DFT results

Within r2SCAN, the (112) surface of IrAlLa2O6 (P2_1/c) is found to have an IP of 4.80 eV.

Within r2SCAN, the (112) surface of Co2Ta2GeSi (P-4m2) (spin-restricted) is found to have an IP of 4.50 eV.

The (0001) surface of Cu3TlO2 (R-3m) was studied in r2SCAN+U+rVV10, where its IP equals 4.66 eV.

The (001) surface of Bi4TeS5 (P2/m) was studied in r2SCAN+rVV10, where its IP equals 6.43 eV.

The (101) surface of AlSF (P4_2/mmc) was studied in r2SCAN, where its IP equals 7.26 eV.

Within r2SCAN, the (131) surface of Ca5Sn2 (Cccm) is found to have an IP of 2.23 eV.

The (0001) surface of WZnN2 (P6_3/mmc) was studied in r2SCAN, where its IP equals 4.51 eV.

The (11-20) surface of RhScTe (P6_3mc) was studied in r2SCAN, where its IP equals 3.72 eV.

Within r2SCAN+U+rVV10, the (010) surface of MnC2H3PO6·2H2O (P2_1/c) is found to have an IP of 5.43 eV.

The (001) surface of BaP2F12 (P-4m2) was studied in r2SCAN+rVV10, where its IP equals 10.76 eV.

The (100) surface of SnMgLi2Se4 (I-4) was studied in r2SCAN+rVV10, where its IP equals 6.32 eV.

Within r2SCAN, the (001) surface of Ta2O5 (C2/m) is found to have an IP of 8.89 eV.

The (001) surface of SnK2S3 (Pnma) was studied in r2SCAN, where its IP equals 3.45 eV.

Within r2SCAN+rVV10, the (0001) surface of SrZnPbAs2 (R-3m) is found to have an IP of 3.82 eV.

The (0001) surface of PtGe2Te2I2Br2 (P-3m1) was studied in r2SCAN+rVV10, where its IP equals 4.49 eV.

Within r2SCAN, the (100) surface of Al3GaO6 (P2_1/c) is found to have an IP of 7.19 eV.

Within r2SCAN, the (100) surface of ThSiSeS3 (C2) is found to have an IP of 6.26 eV.

The (110) surface of Hf2PbO6 (P4_2/mnm) was studied in r2SCAN+rVV10, where its IP equals 7.21 eV.

The (100) surface of SnHg7As4I6 (P2_13) was studied in r2SCAN+rVV10, where its IP equals 5.85 eV.

Within r2SCAN+rVV10, the (100) surface of SiAs2Te4 (P4_2/m) is found to have an IP of 4.73 eV.

Within r2SCAN+U, the (100) surface of Sr3FeGaO6 (Cmmm) is found to have an IP of 4.24 eV.

The (100) surface of Al2BaTe4 (P4/nbm) was studied in r2SCAN+rVV10, where its IP equals 5.76 eV.

Within r2SCAN, the (0001) surface of TaBi3Na4O12 (R-3) is found to have an IP of 5.86 eV.

The (11-20) surface of CdMg4Te5 (P3m1) was studied in r2SCAN+rVV10, where its IP equals 5.88 eV.